DFT results

Formula & Symmetry & Case & Theory & Remark & Energy of formation [eV per atom] & experiment \\
\hline
Fe2In & Cmmm & - & PET-OMat-S (machine-learned potential) & not the ground state & 0.24 & - \\
AuInSn2 & P4mm, tetragonal & - & revTPSS & doubtful: it includes the strain energy of another functional's geometry & -0.11 & - \\
CaH12O6Br2 & P321, trigonal & - & LAK & doubtful: it includes the strain energy of another functional's geometry & -1.30 & formation enthalpy = -597.2 kcal/mol (298 K) \\
CaB2SnO6 & R-3, rhombohedral & - & DFT (PBE) & - & -2.43 & - \\
Pb2ZrGeN4 & Cm, monoclinic & - & optB88-vdW & - & -0.49 & - \\
ordered Co2Hf0.5Zr0.5Si2 & Cmmm, orthorhombic & - & DFT (LDA) & doubtful: it includes the strain energy of another functional's geometry & -0.88 & - \\
Ba2SnTiO6 & P4mm & started as P4mm & rSCAN & - & -2.99 & - \\
Ta3WSi8 & C2 & - & DFT (r2SCAN) & - & -0.12 & - \\
TiTaC2 & Fd-3m, cubic & - & DFT (PBE) & doubtful: it includes the strain energy of another functional's geometry & -0.83 & - \\
Sr2HfSnO6 & P4/m, tetragonal & - & TPSS & doubtful: it includes the strain energy of another functional's geometry & -2.91 & - \\
Gd3MnAlS7 & P63 & - & PBE+U & - & -1.91 & - \\
MgNiTe4 & P2_1/c, monoclinic & - & rSCAN & doubtful: it includes the strain energy of another functional's geometry & -0.34 & - \\